Calculated properties

According to r²SCAN+rVV10, Lu2CBi in P63/mmc has a theoretical density of 11.50 g/cc, a ΔE vs. competing phases of -40 meV atom⁻¹, a cohesive energy (E_coh) of 5.64 eV atom⁻¹ and an electronic density of states at the Fermi level N(EF) of 0.23 per eV per atom.
According to r²SCAN+rVV10, monoclinic SiCH₂Br₂ in Cc has a theoretical density of 2.74 g/cc, a ΔE vs. competing phases of 28 meV atom⁻¹ and a cohesive energy (E_coh) of 3.87 eV atom⁻¹.